Simulation summary

When C at the Rh/SiO2 coincidence phase boundary, (111) plane of Rh against the O-terminated (0001) plane of α-quartz SiO2 (preferred site, area per solute 0.81 nm², surface cell ratio 13:4, relative rotation 13.9°, residual SiO2 strain -1.5% / -1.5%) is calculated with DFT (r2SCAN) (remark: an idealized interface, with no sites tried inside the SiO2), the shortest C-O distance from the solute is 1.29 Å, the Bader charge of the C solute is 0.46 e and the Voronoi volume of the C solute is 9.0 Å³.